NaLiPbGeS4 (I-4)
functional: PBE0
calculated VBM–CBM gap: 3.80 eV